First-principles data

CuPt-ordered InGaSb2 (R3m), (11-20) surface, 4.5 Å film; PBEsol; ionization energy: 4.9 eV
YCl3 (Pm-3m); r²SCAN; a: 5.261 Å; theoretical density: 2.227 g/cm³; ⟨dNN⟩: 2.630 Å; mean Y–neighbor distance (6 nearest neighbors): 2.630 Å; vs experimental value: YCl3 (C2/m): density = 2.67 g/cm³
ordered MgZnSn0.5Si0.5O4 (Imm2, No. 44); r²SCAN; average volume per atom: 11 A^3/atom
MoW2Si6 (Fmmm, No. 69); SevenNet-0 (machine-learned potential); bulk modulus B: 215 GPa
fcc Ir (Fm-3m), neutral Ir interstitial, 27-atom cell, from the pure elements; MACE-MPA-0 (machine-learned potential); defect formation energy: 10.6 eV
Ir2PtNiSi4 (Pm); PBEsol; a: 5.315 Å; lattice parameter b: 3.497 Å; cell length c: 5.983 Å; theoretical density: 11.21 g/cm³; ⟨dNN⟩: 2.379 Å; mean Ni–neighbor distance (10 nearest neighbors): 2.597 Å
ilmenite-type LiNbO3 (R-3), (0001) surface, 13.9 Å film; vdW-DF; ionization energy: 6.8 eV
gray selenium (Se); PBEsol; a: 4.039 Å; cell length c: 5.125 Å; vs experimental value: a = 4.36, c = 4.95 Å (gray, 298 K)
tin dioxide (P6_3mc, No. 186), ultrathin sheet, 3 ML; HSE06@PBE; calculated band gap: 3.7 eV; vs experimental value: bulk SnO2 (P42/mnm): band gap = 3.54 eV
antimony(III) telluride (R-3m, No. 166), ultrathin sheet, 3 ML; PET-MAD-S 1.6+D3(BJ) (machine-learned potential); energy of cleavage: 0.4 J m⁻²
NiPdCoMn(110) surface (Pmm2, No. 25), 8.6 Å slab; PBE; net magnetic moment μ: 1.6 μB per atom
ordered In0.6Ga0.4P(100) surface (I-4m2, No. 119), 4.1 Å slab; PBE+D3 (remark: doubtful: it includes the strain energy of another functional's geometry); surface energy γ: 0.7 J m⁻²
MnSb4(110) surface (C2/m, No. 12), 3.9 Å slab; PBE; net magnetic moment μ: 0.8 μB per atom
BaHfO2 (R3m), (11-20) surface, 3.7 Å film; PBEsol; ⟨dNN⟩: 2.192 Å; film thickness (nucleus to nucleus): 2.413 Å; min. internuclear distance: 2.048 Å
MoNbCN (P3m1, No. 156); PBE; density of states N(E) averaged over approximately EF ± 0.2 eV: 0.316 states/eV per atom; average Fermi velocity: 3.401 10⁵ m/s; modulus of rigidity (Hill average): 196.7 GPa; aggregate Young's modulus Y (VRH): 488.2 GPa; second-order elastic constant C11: 495.3 GPa; second-order elastic constant C12: 215.2 GPa
Zn3Cd2MgO6(10-10) surface (P31m, No. 157), 10.2 Å slab; r²SCAN; ⟨dNN⟩: 1.963 Å; film thickness (nucleus to nucleus): 8.399 Å; min. internuclear distance: 1.864 Å
rock-salt NbC (Fm-3m), (001) surface, 11.1 Å film; PBEsol; density of states N(E) averaged over approximately EF ± 0.2 eV: 0.359 states/eV per atom
SnSi5Ge6 (P31m, No. 157); PBEsol; calculated HOMO-LUMO gap: 0.177 eV
InSc2N3 (P-3m1, No. 164); HSE06+D3(BJ)-ATM; calculated lowest direct band-gap energy E_dir: 3.385 eV
TiHfC (Cmmm, No. 65), point defect Ag_{Ti}, 1 of 8 replaced; PBEsol; density of states N(E) averaged over approximately EF ± 0.4 eV: 0.592 states/eV per atom
HfW2MoN4 (Pm); LDA; mean W–neighbor distance (6 nearest neighbors): 2.171 Å; mean Hf–neighbor distance (6 nearest neighbors): 2.199 Å
Sn2GeS2Se4, As substituting for Se (site 1 of 4) in a sheet, 25% As; PBEsol; a: 3.754 Å; lattice parameter b: 18.65 Å; vertical height h between the lowest and highest atoms: 4.079 Å; average distance from the dopant site to its 3 nearest neighbors: 2.502 Å; per-atom area change ΔA/A0: -0.073 %
Si4Ge3C (P-43m, No. 215); PET-OMAD-S (machine-learned potential); average volume per atom: 18 A^3/atom
L12 PtNi3 (Pm-3m), (111) surface, 10.6 Å film; PBE; net magnetic moment μ: 0.7 μB per atom